Y2Ag3Al5 (Ibam) by r2SCAN => average interband ε₂ between 800 and 2500 nm 31